- β-gallium oxide, interstitial C atom, charge +3, spin 1/2, about Cs symmetry, nucleus: Ga with 6 O at 1.87 to 2.16 Å, 2.56 Å from the atom with the most spin: r²SCAN on HSE06 geometries (remark: this charge is never the stable one; the sign means little, as η is near 1) quadrupole coupling eQVzz/h of ⁶⁹Ga 21.6 MHz
- wurtzite gallium nitride [P6₃mc], vacancy-F pair (Vac_Ga–F_N), charge +2, spin 3/2, about Cs symmetry, nucleus: Ga with 4 N at 1.93 to 1.95 Å, 1.94 Å from the atom with the most spin, mean of 2 alike: r²SCAN on HSE06 geometries (remark: a state with opposed spins is lower; the ground state is unsure) quadrupole coupling eQVzz/h of ⁶⁹Ga 12.0 MHz, net spin on the atom (in its Voronoi cell) -0.006 electrons